Computed values

r²SCAN+U predicts that a (10-12)-oriented surface of Ba2CrNbO6 (P63/mmc, hexagonal) (top layer a half-occupied layer of O, then Nb) has a filled surface states above valence top of 1.39 eV, an empty surface states below conduction bottom of 0.21 eV and a tensile surface stress averaged over directions of -0.2 N/m. r²SCAN predicts that the (100) surface of RbBF4 (Pnma) (ending in Rb over F) has a filled surface states above valence top of 0.28 eV and a tensile surface stress averaged over directions of 0.0 N/m. r²SCAN gives a (011)-oriented surface of SrFe2OS2 (Pmmn, orthorhombic) (top layer FeS2, then Sr) a filled surface states above valence top of 0.16 eV and a tensile surface stress averaged over directions of 0.5 N/m. r²SCAN gives a (001)-oriented surface of celestine (SrSO4) (top layer O, then O and Sr) a filled surface states above valence top of 0.33 eV, an empty surface states below conduction bottom of 0.26 eV and a tensile surface stress averaged over directions of 1.2 N/m. r²SCAN+U gives a (0001)-oriented surface of CaCrF6 (R-3, rhombohedral) (top layer a half-occupied layer of Ca, then 3 F) a filled surface states above valence top of 0.65 eV and a tensile surface stress averaged over directions of -0.3 N/m. r²SCAN gives a (001)-oriented surface of SrRuO3 (P21/m, monoclinic) (top layer O, then Sr) a filled surface states above valence top of 0.17 eV and a tensile surface stress averaged over directions of 0.4 N/m. r²SCAN predicts that a (010)-oriented surface of Cu2ZnSiS4 (Pc, monoclinic) (top layer CuZnS2, then SiS) has a filled surface states above valence top of 0.11 eV and a tensile surface stress averaged over directions of 0.0 N/m. r²SCAN+rVV10 gives a (100)-oriented surface of C6H4Cl2CuN2S (P21/m, monoclinic) (top layer 2 Cl, then C4N2H2S) a filled surface states above valence top of 0.17 eV and a tensile surface stress averaged over directions of 0.0 N/m. r²SCAN predicts that a (210)-oriented surface of Ag2CdGeS4 (Pna21, orthorhombic) (top layer Ag, then AgS) has a filled surface states above valence top of 0.32 eV and a tensile surface stress averaged over directions of -0.2 N/m. r²SCAN+U predicts that a (10-1)-oriented surface of AgVP2O7 (P21/c, monoclinic) (top layer O (out of PO), then O, P (out of PO), O, O, P, 3 O, AgV, AgV, 3 O, P, O, O and PO) has a filled surface states above valence top of 0.22 eV and a tensile surface stress averaged over directions of 0.3 N/m. r²SCAN predicts that the (10-1) surface of K3La(AsO4)2 (P21) (ending in O over KO2) has a filled surface states above valence top of 0.27 eV and a tensile surface stress averaged over directions of 0.6 N/m. r²SCAN predicts that a (11-1)-oriented surface of Mg2PdF8 (C2/m, monoclinic) (top layer F, then F) has a filled surface states above valence top of 0.62 eV and a tensile surface stress averaged over directions of 0.4 N/m.